compound, case, functional, remark, base-10 logarithm of the uptake rate on Co(0001) relative to SiO2 at 150 °C, base-10 logarithm of the uptake rate on Co(0001) relative to SiO2 at 250 °C
clean Co(0001) compared with amorphous SiO2 with an OH density of 4.1 nm⁻², "initial uptake of bis(cyclopentadienyl)cobalt after the inhibitor bis(dimethylamino)dimethylsilane (100 Pa; a full layer wherever it stays), at 10 Pa precursor", transition-state theory on rev-vdW-DF2//r²SCAN+rVV10 (no better than guessing on published processes), "this method missed its lab check on sticking probabilities; first steps on ideal surfaces, not a film's selectivity; one patch of a glass that a learned potential made; the slab has a lower form; this approach missed its lab check on selectivity; uptake on Co(0001) may be too high; uptake on SiO2 may be too high", 29.4, 24.7